Simulation summary

According to a mean-field microkinetic model on rev-vdW-DF2 (worse than guessing on published processes), thermal ALD of Rh on Rh(211) from Rh(EtCp)(cod), then H2 (doses: 10 Pa for 2 s then 100 Pa for 10 s, with 5 s purges, cod: 1,5-cyclooctadiene) (remark: this model missed its lab check; every site acts as a step edge in the model; the precursor already loosens a ligand as it lands; the model has no sink for the precursor's carbon, so any that stays limits growth; rests on which adsorbates are assumed to crowd each other; the precursor may go on decomposing, so the real window may end far lower; the film may be impure; near this end, the cycles swing, perhaps falsely, and their mean is taken) has an onset temperature of the ALD window in a scan from 50 to 400 °C of 300 °C.
According to a mean-field microkinetic model on r2SCAN+rVV10//rev-vdW-DF2 (worse than guessing on published processes), an AB thermal ALD cycle for Ni on Ni(111) with A = Ni(Me-amd)2 and B = NH3 (doses: 10 Pa for 2 s then 100 Pa for 10 s, with 5 s purges, Me-amd: N,N'-dimethylacetamidinate) (remark: this model missed its lab check; the model has no sink for the precursor's carbon, so any that stays limits growth; saturation is unsure, as dense layers rebuild the surface) has an onset temperature of the ALD window in a scan from 50 to 400 °C of 375 °C.